Q: What does r2SCAN+rVV10 give for the Cs3AsTe3 (221) surface (P2_13) (remark: perhaps lowered by a distortion)?
A: The surface formation energy is 0.25 J/m^2.

Q: What does r²SCAN give for the Nb3CuB3 (001) surface (Cmcm)?
A: The surface formation energy is 2.85 J/m^2.

Q: What does r²SCAN give for the Na12MgZn12In4Ge16 (211) surface (I-43m)?
A: The surface formation energy is 0.26 J/m^2.

Q: What does r²SCAN give for the K2PbF6 (0001) surface (P-3m1) (remark: perhaps lowered by a distortion)?
A: The surface formation energy is 0.23 J/m^2.

Q: What does r²SCAN give for the TaNbRe2 (211) surface (Fm-3m)?
A: The surface formation energy is 3.51 J/m^2.

Task: estimate the r²SCAN result for the (0001) surface of Na2InHf2O2N3 (R-3m) (remark: may be polar).
Answer: surface formation energy 1.10 J/m^2

Task: estimate the r²SCAN result for the Sc2O2S (01-12) surface (P-3m1).
Answer: surface formation energy 0.97 J/m^2

Q: What does r²SCAN give for the cinnabar HgTe (0001) surface (P3_121)?
A: The surface formation energy is 0.18 J/m^2.

Task: estimate the r²SCAN result for the SrTi3O7 (010) surface (P2_1/m).
Answer: surface formation energy 1.00 J/m^2

Q: What does r2SCAN+rVV10 give for the (111) surface of K3VO4 (P213) (remark: may be polar)?
A: The surface formation energy is 0.50 J/m^2.

Task: estimate the r2SCAN+rVV10 result for the KTl2LaS3 (001) surface (P2_1/m).
Answer: surface formation energy 0.18 J/m^2

Task: estimate the r²SCAN result for the spinel MgCo2O4 (211) surface (nonmagnetic calculation) (remark: may be polar).
Answer: surface formation energy 2.39 J/m^2

Task: estimate the r2SCAN+rVV10 result for the (111) surface of baddeleyite-type NbON (P21/c).
Answer: surface formation energy 1.66 J/m^2

Q: What does r²SCAN give for the Dy3GaSn4 (21-30) surface (P-6)?
A: The surface formation energy is 0.79 J/m^2.

Q: What does r²SCAN give for the Y2Zr2N3 (201) surface (C2/m)?
A: The surface formation energy is 1.70 J/m^2.

Q: What does r²SCAN give for the orthorhombic Sr2Si (001) surface?
A: The surface formation energy is 0.58 J/m^2.

Task: estimate the r²SCAN result for the PdGa2 (331) surface (Fm-3m).
Answer: surface formation energy 1.03 J/m^2

Q: What does r²SCAN give for the K (001) surface (P6_3/mmc)?
A: The surface formation energy is 0.12 J/m^2.
When K (bcc, Im-3m) is measured, the mean surface energy is 0.149 J/m².

Q: What does r²SCAN give for the BaGa2Si4 (001) surface (Cmc2_1)?
A: The surface formation energy is 0.90 J/m^2.

Task: estimate the r2SCAN+D4 result for the Si3C2S2 (101) surface (P-4m2) (remark: may be polar).
Answer: surface formation energy 1.87 J/m^2

Task: estimate the r²SCAN result for the HfTiN2 (20-21) surface (P6_3/mmc).
Answer: surface formation energy 2.19 J/m^2

Task: estimate the GGA-PBEsol result for the Hf5Ir3B (10-11) surface (P6_3/mcm).
Answer: surface formation energy 2.14 J/m^2

Q: What does r²SCAN give for the (100) surface of VO2 (Pbcn)?
A: The surface formation energy is 0.95 J/m^2.

Q: What does r2SCAN+rVV10 give for the Mg2HgZnTe4 (102) surface (I-4)?
A: The surface formation energy is 0.40 J/m^2.

Q: What does r²SCAN give for the Ta2MoTcNi2B4 (112) surface (Pmm2) (nonmagnetic calculation)?
A: The surface formation energy is 3.10 J/m^2.

Q: What does r2SCAN+rVV10 give for the (310) surface of CsGeSe2 (C2/m)?
A: The surface formation energy is 0.31 J/m^2.

Q: What does r2SCAN+rVV10 give for the Na2PdP2 (110) surface (Cmcm)?
A: The surface formation energy is 0.39 J/m^2.

Task: estimate the r²SCAN result for the (01-11) surface of Ba3Sc2IrO9 (P-3m1) (remark: may be polar).
Answer: surface formation energy 1.20 J/m^2

Q: What does r²SCAN give for the MgIn2SiP4 (103) surface (I-42m)?
A: The surface formation energy is 0.92 J/m^2.

Q: What does r²SCAN give for the Hf3N4 (130) surface (Cmcm)?
A: The surface formation energy is 1.80 J/m^2.

Task: estimate the r2SCAN+rVV10 result for the (114) surface of LaCuSbO (P4/nmm).
Answer: surface formation energy 0.96 J/m^2

Task: estimate the r²SCAN result for the WP (116) surface (I4_1md).
Answer: surface formation energy 1.88 J/m^2